Compound & System & Method & Remark & Result \\
\hline
initially bare m-HfO$_{2}$($\bar{1}$11) at an oxygen replacement density of 1.5 nm⁻², with 2 Cl taking the place of each O & reaction O(surface) + Cl2(g) → 2 Cl(surface) + 1/2 O2(g), 1.31 nm² surface cell & r²SCAN+rVV10 & not checked against measurements & average reaction energy from zero to this coverage -1.77 eV \\
initially bare Si(100), with buckled dimers (p(2×2)), after adsorbing 13.5 Cl per nm² & reaction HCl(g) → Cl(surface) + 1/2 H2(g), 1.18 nm² cell & rev-vdW-DF2//r²SCAN+rVV10 & r2SCAN+rVV10 missed its lab check on metals; a rebuilt layer, which a real surface needn't reach & average reaction energy from zero to this coverage -1.17 eV \\
Cu(111) slab, initially bare, with N surface coverage of 9.1 atoms per square nanometre & reaction N(g) → N(surface), 0.66 nm² surface cell & r²SCAN+rVV10 & this method missed its lab check; a rebuilt layer, which a real surface needn't reach & average reaction energy from zero to this coverage -3.97 eV \\
initially clean Ge(100)-p(2×2) with buckled dimers after adsorption of 7.8 F atoms per nm² & reaction HF(g) → F(surface) + 1/2 H2(g), 1.28 nm² surface cell & HSE06//r²SCAN+rVV10 & r2SCAN+rVV10 missed its lab check on metals; a rebuilt layer, which a real surface needn't reach & average reaction energy from zero to this coverage -0.64 eV \\
Mo(110) slab, initially bare, with N surface coverage of 14.3 atoms per square nanometre & reaction 1/2 N2(g) → N(surface), 0.84 nm² surface cell & r²SCAN+rVV10 & this method missed its lab check; a rebuilt layer, which a real surface needn't reach & average reaction energy from zero to this coverage -1.45 eV; mean energy of reaction for raising the coverage from 10.7 per nm² to this value -0.90 eV \\
initially bare Si0.5Ge0.5(100), with buckled dimers (p(2×2)), after adsorbing 4.9 Br per nm² & reaction 1/2 Br2(g) → Br(surface), 1.23 nm² surface cell & RPBE//r²SCAN+rVV10 & r2SCAN+rVV10 missed its lab check on metals; one random arrangement of the alloy & average reaction energy from zero to this coverage -1.69 eV; mean energy of reaction for raising the coverage from 3.3 per nm² to this value -1.50 eV \\
initially clean rutile TiO$_{2}$(110) with 3.5 O atoms per nm² each replaced by 2 Cl atoms & reaction O(surface) + 2 HCl(g) → 2 Cl(surface) + H2O(g), 1.15 nm² surface cell & rev-vdW-DF2//r²SCAN+rVV10 & not checked against measurements; sensitive to the slab's thickness & average reaction energy from zero to this coverage -0.82 eV; mean energy of reaction for raising the coverage from 2.6 per nm² to this value -0.44 eV \\
initially bare Al(110), after adsorbing 1.1 Br per nm² & reaction HBr(g) → Br(surface) + 1/2 H2(g), 0.90 nm² cell & r²SCAN+rVV10 & this method missed its lab check & average reaction energy from zero to this coverage -1.68 eV \\
OH-terminated a-Al$_{2}$O$_{3}$ (rearranged) after substitution of Br for 1.8 OH per nm² & reaction OH(surface) + HBr(g) → Br(surface) + H2O(g), 1.11 nm² surface cell & RPBE//r²SCAN+rVV10 & not checked against measurements; a rebuilt layer, which a real surface needn't reach; one patch of a glass that a learned potential made & average reaction energy from zero to this coverage -0.01 eV; mean energy of reaction for raising the coverage from 0.9 per nm² to this value 0.24 eV \\
hydroxylated wurtzite ZnO(0001) (5.6 bridging OH/nm²) with 5.5 OH/nm² exchanged for F & reaction OH(surface) + HF(g) → F(surface) + H2O(g), 1.08 nm² surface cell & HSE06//r²SCAN+rVV10 & not checked against measurements; the polar slab has an unscreened field & average reaction energy from zero to this coverage -0.40 eV; mean energy of reaction for raising the coverage from 3.7 per nm² to this value -0.29 eV \\
initially clean bixbyite In$_{2}$O$_{3}$(111) with 6.8 O atoms per nm² each replaced by 2 Br & reaction O(surface) + Br2(g) → 2 Br(surface) + 1/2 O2(g), 1.78 nm² surface cell & rev-vdW-DF2//r²SCAN+rVV10 & not checked against measurements; a rebuilt layer, which a real surface needn't reach & average reaction energy from zero to this coverage -0.15 eV \\
Ru(10$\bar{1}$0) slab, initially bare, with O surface coverage of 26.2 atoms per square nanometre & reaction 1/2 O2(g) → O(surface), 0.92 nm² surface cell & rev-vdW-DF2//r²SCAN+rVV10 & r2SCAN+rVV10 missed its lab check; a rebuilt layer, which a real surface needn't reach; r2SCAN+rVV10's magnetism here may be an artefact & average reaction energy from zero to this coverage -1.79 eV; mean energy of reaction for raising the coverage from 17.4 per nm² to this value -1.20 eV \\
OH-terminated a-InGaZnO$_{4}$ (rearranged) after substitution of Br for 0.9 OH per nm² & reaction OH(surface) + HBr(g) → Br(surface) + H2O(g), 1.16 nm² surface cell & HSE06//r²SCAN+rVV10 & not checked against measurements; one patch of a glass that a learned potential made & average reaction energy from zero to this coverage -1.12 eV \\
initially bare Pd(111), after adsorbing 22.9 H per nm² & reaction H(g) → H(surface), 0.79 nm² cell & r²SCAN+rVV10 & this method missed its lab check; its electronic state is in doubt; r2SCAN+rVV10's magnetism here may be an artefact & average reaction energy from zero to this coverage -2.75 eV \\
Pt(111) slab, initially bare, with I surface coverage of 3.7 atoms per square nanometre & reaction HI(g) → I(surface) + 1/2 H2(g), 0.80 nm² surface cell & r²SCAN+rVV10 & this method missed its lab check; r2SCAN+rVV10's magnetism here may be an artefact & average reaction energy from zero to this coverage -1.88 eV \\
initially bare (10$\bar{1}$0) surface of GaN after replacing 1.0 N per nm² with 3 Cl each & reaction N(surface) + 3/2 Cl2(g) → 3 Cl(surface) + 1/2 N2(g), 0.99 nm² surface cell & HSE06//r²SCAN+rVV10 & not checked against measurements & average reaction energy from zero to this coverage -6.04 eV \\